Computed values

Within DFT (r2SCAN), Ca2LaGa4 (Immm) is found to have a Drude plasma frequency of 2.84 eV, a r.m.s. Fermi speed of 3.95 ×10⁵ m/s, a ρλ of 25.3 ×10⁻¹⁶ Ω m², a ħω_p,min of 1.61 eV, an ω$_p$,max of 3.51 eV and a ρ$_{0λ}$ along the best axis of 17.2 ×10⁻¹⁶ Ω m².